Simulation summary

## gaseous HfCpBr⁻, doublet, anion of: bromo(cyclopentadienyl)hafnium
PBE0-D3(BJ)//ωB97X-D3(BJ) results
relative electronic energy of the quartet state (doublet = 0): 0.08 eV